First-principles data

Calculations on a surface Ta atom (bonded to 5 N, and to S of the adsorbate; 0.7 Å below the adsorbate-free surface's top heavy atom) beside intact adsorbed H2S on clean, distorted cubic TaN(100) surface (coverage 0.65 per nm²) with PBEsol ΔSCF on r2SCAN+rVV10 geometries (remark: its lab check passed, but had no case like this; the thin slab distorts; the surface is metastable, as it has a lower form; the slab is probably too thin, so it may be 0.4 eV off; at best metastable, as a reacted form is lower) yield a Ta 4f7/2 binding energy shift relative to the substrate peak of -0.16 eV.